crystal; space group; system; theory; calculated band-gap energy [eV]
YRuO4; P21/c; (001) surface, 3.6 Å film; HSE; 0.00
Ce2Pd2Pb; P4/mbm; (100) surface, 7.8 Å film; GGA-PBEsol; 0.00
CaInF6; Fm-3m; (001) surface, 8.6 Å film; HSE; 0.00
LaPtGa2; -; (001) film, about 9 Å thick (on the ordered crystal's own axes), with Al for the outermost Ga; HISS; 0.00